DFT results

a-InGaZnO₄ model prepared by cooling at 3 K/ps, O atom (neighbours Ga at 1.80 Å (which has 4 O), Zn at 1.91 Å (4 O), In at 2.21 Å (5 O); 3.5 Å from the defect) at an O vacancy holding one H (charge -1; as H on metal; the missing O was bonded to 2 In and 1 Ga; nearest metals Ga at 1.5 Å, In at 1.8 Å, In at 2.3 Å, Zn at 3.1 Å and Zn at 3.2 Å) | HSE06 ΔSCF on r2SCAN geometries (remark: not checked against measurements; a learned potential made the glass; it may ionize in a larger cell; metals trap two of the electrons, and in HSE06 such forms are almost never as stable as charge +1; without the cell's charged background, about 0.2 eV higher per unit of positive charge) | O 1s binding energy relative to the average for oxygen in the defect-free film -0.35 eV